Simulation summary

| crystal | space group | theory | bulk modulus K [GPa] |
|---|---|---|---|
| Ru$_{3}$Ga | Fm$\bar{3}$m | PET-OMat-S (machine-learned potential) | 232 |
| Cd$_{3}$Hg$_{2}$S$_{4}$Se | R3m | Stillinger-Weber (force field) | 62 |